Computed values

| Crystal | Symmetry | Case | measured | Method | Remark | Calculated VBM–CBM gap [eV] |
|---|---|---|---|---|---|---|
| LuWO4 | P2/c | at 10 GPa | - | HSEsol | doubtful: the run may have ended in a false, metastable or unconverged electronic or spin state | 0.0 |
| RuRhPtAl3 | Amm2 | +1.5% biaxial strain in the (001) plane | - | r2SCAN+SOC | - | 0.0 |
| beta′-MoO3 | P21/c | +2% biaxial strain in the (001) plane | unstrained MoO3 (Pnma): band gap = 2.9 eV | DD-r2SCANH | - | 2.8 |
| Ba4Y3LuO10 | Cm | -3% biaxial strain in the (010) plane, other dimensions held | - | LDA | - | 2.5 |
| HfZrC2 | Pmmn | - | - | HSE06 | - | 0.0 |
| ScRhAu2 | P4/mmm | +3% uniaxial strain along [110] | - | mBEEF | - | 0.0 |
| GaAl4As4P | I-4m2 | - | - | BLYP | - | 1.6 |
| RbFeSe2 | C2/c | -0.8% biaxial strain in the (010) plane | - | LDA | - | 0.2 |
| TaAl | Cmmm | - | TaAl (phase not stated): band gap = 0 eV (metallic, no gap) | HSE06 | - | 0.0 |
| Rb2SeCl4I2 | I4/m | - | - | HSE06 | - | 2.2 |
| TaPd2Ni | P4/mmm | -1.2% biaxial strain in the (001) plane | - | HSE06 | - | 0.0 |
| La2Br4ICl | Amm2 | +1.2% shear strain between [010] and [100] | - | PBEsol | - | 2.4 |
| Zn6In2N | Fm-3m | - | - | HSE06 | - | 0.0 |
| Sr3TiAl2O9 | P-3m1 | +1% biaxial strain in the (0001) plane, other dimensions held | - | HSE06 | - | 0.0 |
| SiGeO4 | P2221 | 2 + 2 superlattice | - | HSE06 | - | 6.5 |
| In2Al2N3As | Cmm2 | at 1.5 GPa | - | HSE12 | - | 0.2 |
| Ga4SeTe5 | R-3m | - | - | HSE06 | - | 0.0 |
| AlBNP | Pmc21 | - | - | HSE06 | - | 1.7 |
| tetragonal scheelite BiVO4 | I41/a | - | - | DD-r2SCANH | - | 3.5 |
| CaAg2Sn3 | P6/mmm | - | - | HSEsol | - | 0.0 |
| K2InBiI6 | R-3 | - | - | revM06 | - | 3.1 |
| K2WO2F4 | C2/m | - | - | HSE06 | - | 4.3 |
| CdHgTe2 | Pmm2 | - | - | r2SCAN+rVV10 | - | 0.3 |
| CNH6F | R3m | +0.5% biaxial strain in the (0001) plane | - | DD-r2SCANH | - | 11.3 |
| Sn2Te2SeS | Pm | - | - | r²SCAN | - | 0.0 |
| Au2CdZn | P4/mmm | - | - | SOGGA | - | 0.0 |
| Pb6CdSe7 | I4/mmm | -1% biaxial strain in the (110) plane | - | HSE06 | - | 0.9 |
| HfRuCoAl | F-43m | - | - | HLE17 | - | 0.0 |
| Cs3La3Te2S4 | P1 | - | - | r²SCAN | - | 2.6 |
| InAl2N3 | P3m1 | -1.5% uniaxial strain along [0001] | - | GLLB-SC | - | 2.5 |
| BaAg2SnS2Se2 | C2 | -1% biaxial strain in the (001) plane | - | LAK | - | 0.9 |
| NH4At | Imm2 | -2% biaxial strain in the (001) plane | - | PBEsol0 | - | 4.5 |